Computed values

When trigonal Cd3Hg2Zn3S8 (P3m1, no. 156) (3 GPa) is calculated with Stillinger-Weber (force field), the lowest zone-centre optic mode frequency (negative when imaginary) is 29.04 cm⁻¹.